Calculated properties

- NaMgSb (P4/nmm, No. 129), silver-for-magnesium substitution, substituted fraction x = 1/16: mBEEF (remark: doubtful: it includes the strain energy of another functional's geometry) substitutional energy 1.0 eV
- LiInW₂O₈ (C2/c, No. 15), copper-for-lithium substitution, substituted fraction x = 1/4: r²SCAN+D3(BJ)-ATM+SOC (remark: doubtful: it includes the strain energy of another functional's geometry) substitutional energy 3.5 eV
- CoPt3 (Pm-3m), Ta substituting for Co, 1 in 8: r²SCAN (remark: doubtful) substitutional energy -2.7 eV
- ScCuSnS₃ (P2₁/m, No. 11), cadmium-for-copper substitution, substituted fraction x = 1/6: HSE06 substitutional energy 1.7 eV
- TiMnRuAl (F4̄3m, No. 216), zinc-for-manganese substitution, substituted fraction x = 1/8: PET-OMat-S (machine-learned potential) substitutional energy 0.3 eV
- PtTe (R-3m), V substituting for Pt, 1 in 14: PET-MAD-S 1.6 (machine-learned potential) (remark: doubtful: it includes the strain energy of another functional's geometry) substitutional energy 0.7 eV
- Li2AgInCl6 (R3), Sn substituting for In, 1 in 4: r²SCAN+rVV10 (remark: doubtful: it includes the strain energy of another functional's geometry) substitutional energy 1.5 eV
- Mg₂PtSn (P4/mmm, No. 123), aluminum-for-platinum substitution, substituted fraction x = 1/8: r²SCAN substitutional energy 1.9 eV
- TaNb₃AsP₃ (Cm, No. 8), germanium-for-phosphorus substitution (site 5 of 6), substituted fraction x = 1/12: HSE06 (remark: doubtful: it includes the strain energy of another functional's geometry) substitutional energy 2.0 eV
- HfCuSn (I4/mmm, No. 139), bismuth-for-tin substitution, substituted fraction x = 1/10: WC (remark: doubtful: it includes the strain energy of another functional's geometry) substitutional energy 0.8 eV
- NaNCO (R3m), P substituting for N, 1 in 8: LDA (remark: doubtful: it includes the strain energy of another functional's geometry) substitutional energy 2.6 eV
- Ta10Ge7 (P-31m), Sn substituting for Ge (6-fold site), 1 in 14: r²SCAN substitutional energy 2.5 eV
- thortveitite-type In₂Ge₂O₇ (C2/m, No. 12), niobium-for-indium substitution, substituted fraction x = 1/6: r²SCAN+D3(BJ) substitutional energy -0.6 eV
- AgCu₈ (I4/mmm, No. 139), indium-for-silver substitution, substituted fraction x = 1/5: PET-OMAD-S (machine-learned potential) substitutional energy -0.1 eV
- tiemannite (HgSe), titanium-for-mercury substitution, substituted fraction x = 1/16: HSE06 (remark: doubtful: it includes the strain energy of another functional's geometry) substitutional energy -1.5 eV
- monteponite (CdO), lead-for-cadmium substitution, substituted fraction x = 1/16: vdW-DF-C09 (remark: doubtful: it includes the strain energy of another functional's geometry) substitutional energy 0.5 eV
- InAl₅As₆ (C2, No. 5), gallium-for-indium substitution, substituted fraction x = 1/4: r²SCAN+SOC (remark: doubtful: it includes the strain energy of another functional's geometry) substitutional energy -0.1 eV
- TaRh7 (Fm-3m), Ir substituting for Rh (next to 12 Rh), 1 in 28: PET-OMat-S (machine-learned potential) substitutional energy -0.1 eV
- BaMgS₂O₈ (R3̄, No. 148), selenium-for-sulfur substitution, substituted fraction x = 1/8: PBEsol substitutional energy 3.6 eV
- Ba₂CaB₂S₆ (C2/m, No. 12), selenium-for-sulfur substitution (site 1 of 2), substituted fraction x = 1/18: r²SCAN substitutional energy 0.5 eV
- TaSi₂ (P3₂12, No. 153), platinum-for-silicon substitution, substituted fraction x = 1/18: r²SCAN substitutional energy 0.6 eV
- pyrite-type PdN₂, scandium-for-palladium substitution, substituted fraction x = 1/8: r²SCAN (remark: doubtful) substitutional energy -3.6 eV
- cubic NbC, sodium-for-niobium substitution, substituted fraction x = 1/16: r²SCAN+SOC substitutional energy 3.8 eV
- BeZn₇Te₈ (Amm2, No. 38), indium-for-zinc substitution (site 1 of 4), substituted fraction x = 1/14: PBEsol substitutional energy 1.3 eV